DFT results

rev-vdW-DF2 run on W(C2H4)Cl4* fragmentation step giving WCl4* + C2H4* on an W(110) slab finished: W-C distance in the transition state (breaking bond) = 3.23 Å, magnitude of the transition state's imaginary frequency (rigid slab) = 151 cm-1, net Bader charge on the adsorbate in the transition state = -1.79 e, zero-point correction to the forward barrier = 0.00 eV
rev-vdW-DF2 run on W(CO)3(ads) → W(CO)2(ads) + CO(ads) on Si-terminated t-WSi2(112) finished: W-C distance in the transition state (breaking bond) = 2.30 Å, magnitude of the transition state's imaginary frequency (rigid slab) = 75 cm-1, net Bader charge on the adsorbate in the transition state = -0.43 e, zero-point correction to the forward barrier = -0.04 eV